Computed values

Formula & Symmetry & System & Functional & Remark & Result \\
\hline
In$_3$Zr & I4/mmm & neutral vacancy on the indium sublattice (site 1 of 2), 36-atom cell, In-rich & PBEsol & - & defect formation energy 1.9 eV \\
Ba$_3$O$_9$PbTi$_2$ & P-3m1 & neutral lead antisite on the titanium site, 30-atom cell, from the pure elements & AM05 & doubtful: it includes the strain energy of another functional's geometry & defect formation energy 7.6 eV \\
CrPPd$_5$ & P4/mmm & - & vdW-DF2 & - & density of states within about 0.4 eV of the Fermi level 0.802 states/eV per atom; spin polarisation near the Fermi level 63.98 %; largest spin moment on one atom 3.395 μB \\
CrLiSe$_2$ & - & slab cut parallel to the (11-20) plane, about 7 Å thick ({110} on the underlying cubic axes), with Cu for the outermost Li & EV93 & - & electron affinity 4.4 eV \\
Br$_2$Cl$_4$Cs$_2$Sn & I4/mmm & iodine on the bromine site, 1 in 8 & GW (G0W0@PBEsol) & doubtful & computed widest gap near the Fermi level 3.985 eV \\
MoPd$_{12}$ & Im-3 & neutral molybdenum self-interstitial, 26-atom cell & BEEF-vdW & - & density of states within about 0.4 eV of the Fermi level 1.009 states/eV per atom \\
Fe$_5$Zn & Cmmm & (010) surface, 5.9 Å film & MS-PBEl & - & net moment 2.2 μB per atom \\
Ta2NbVN4 & P-6m2 & B substituting for N (next to 3 Ta and 3 V), 1 in 16 & WC & doubtful: it includes the strain energy of another functional's geometry & substitution energy 3.4 eV \\
InAl3B2As6 & P1 & Ge substituting for B (site 1 of 2), 1 in 4 & r²SCAN & - & substitution energy -1.1 eV \\
Sr5As3 & P63/mcm & - & rev-vdW-DF2 & - & density of states within about 0.4 eV of the Fermi level 0.267 states/eV per atom \\
ZnWO$_4$ (zinc tungsten oxide) & P2/c & bismuth on the tungsten site, 1 in 8 & r²SCAN & - & lattice constant a 4.689 Å; lattice constant b 5.742 Å; lattice constant c 4.945 Å; mean distance from the doped site to its 6 nearest neighbours 2.106 Å; change in volume per atom 1.278 % \\
AlAuCaGe & R3m & - & r²SCAN & - & lattice constant a 4.290 Å; lattice constant c 16.16 Å; density 6.511 g/cm³; mean distance to the nearest neighbour 2.712 Å; mean distance from Au to its 6 nearest neighbours 2.731 Å \\
BPt$_2$ & P6$_3$/mmc & - & optPBE-vdW & doubtful: it includes the strain energy of another functional's geometry & energy of formation -0.1 eV per atom \\
Cs2PtF6 & Fm-3m & Cu substituting for Pt, 1 in 4 & r²SCAN & - & lattice constant a 8.988 Å; mean distance from the doped site to its 6 nearest neighbours 1.875 Å; change in volume per atom -0.730 % \\
B$_2$GaV$_5$ & I4/mcm & neutral vacancy on the boron sublattice, 32-atom cell, from the pure elements & r2SCAN+SOC & doubtful: it includes the strain energy of another functional's geometry & defect formation energy 3.6 eV \\
LaPb$_4$Ru$_4$Si$_4$Y$_3$ & Cm & - & r²SCAN & - & volume 21 Å³ per atom \\
GaNb$_5$Sn$_2$ & C2/c & (001) surface, 11.5 Å film & r²SCAN & - & density of states within about 0.2 eV of the Fermi level 0.658 states/eV per atom \\
Ga$_3$In$_2$PSb$_4$ & Cm & neutral vacancy on the gallium sublattice (next to 3 P and 1 Sb), 30-atom cell & vdW-DF-cx & - & computed gap between filled and empty levels 0.000 eV \\
ordered LaSe$_{0.5}$S$_{0.5}$Te$_2$ & Pm, no. 6 & - & HSE06+D3(BJ) & - & computed band gap 0.0 eV \\
Al2Ga4P5As & P1 & - & PET-OMAD-S (machine-learned potential) & - & shear modulus (Hill average) 42.81 GPa; Young's modulus (Hill average) 108.3 GPa; highest zone-centre vibration of the computed cell 431.9 cm⁻¹; energy of mixing from Ga6P5As and Al6P5As in the C2 structure 4.842 meV/atom; Poisson's ratio (Hill average) 0.265; Vickers hardness (empirical estimate) 6.465 GPa \\
AsFe$_2$Ni & I-4 & (110) surface, 12.9 Å film & optB88-vdW & doubtful: it includes the strain energy of another functional's geometry & surface energy 1.0 J/m² \\
seligmannite (AsCuPbS$_3$) & - & neutral arsenic antisite on the sulfur site (site 4 of 4), 24-atom cell, from the pure elements & SevenNet-0 (machine-learned potential) & - & defect formation energy 1.0 eV \\
D03 Fe$_3$Ga & - & nickel on the gallium site, 1 in 8 & r²SCAN & - & density of states within about 0.4 eV of the Fermi level 0.740 states/eV per atom; spin polarisation near the Fermi level -55.83 %; net spin moment of the cell 63.77 μB; largest spin moment on one atom 2.864 μB \\
AgO$_2$Tl & R-3m & (11-20) surface, 5.1 Å film & r2SCAN+D4 & - & ionization potential 5.4 eV \\
Ni3Sn & P63/mmc & Y substituting for Sn, 1 in 6 & PET-MAD-S 1.6 (machine-learned potential) & - & substitution energy -0.1 eV \\
La2RuNi3Si4 & P-4m2 & - & vdW-DF3-opt1 & - & density of states within about 0.4 eV of the Fermi level 0.501 states/eV per atom \\
YMnGe & Pnma & Fe substituting for Mn, 1 in 8 & HSE06 & - & density of states within about 0.4 eV of the Fermi level 0.449 states/eV per atom; net spin moment of the cell 0.045 μB; largest spin moment on one atom 4.069 μB \\
O$_5$PTa & P4/nmm & neutral vacancy on the phosphorus sublattice, 28-atom cell & DD-RSH-CAM & doubtful & computed widest gap near the Fermi level 2.462 eV \\
RhSnTe & P2$_1$/c & - & r2SCAN+rVV10 & - & energy of formation -0.5 eV per atom \\
Ba2Pt3CuGe4 & P-4m2 & neutral Ge-on-Pt antisite (5-fold site), 30-atom cell, from the pure elements & PBEsol & - & defect formation energy 0.8 eV \\
O$_8$Ti$_3$V & C222 & - & CHGNet 0.3.0 (machine-learned potential) & - & highest zone-centre vibration of the computed cell 702.0 cm⁻¹; energy of mixing from TiO2 and VO2 in the I41/amd structure -1.673 meV/atom \\
Al$_4$Au$_3$SnY$_2$ & P-4m2 & - & MS0 & - & density of states within about 0.4 eV of the Fermi level 0.299 states/eV per atom \\